Simulation summary

When B2AsP [Cm] is calculated with GFN1-xTB (tight binding), the alloy formation enthalpy from the P63mc parent compounds BP and BAs is 10.50 meV atom⁻¹.